DFT results

DFT-PBEsol predicts that a (100)-oriented surface of Ta₄Ni₉Cu₃ (Pmm2) (non-spin-polarized) has an E_surf of 2.46 J/m2.

As measured, CdTe (F-43m) has a band gap of 1.5 eV (zinc blende). G₀W₀@r2SCAN predicts that zinc-blende cadmium telluride (F4̄3m) has a computed Eg^QP (G₀W₀) of 1.80 eV.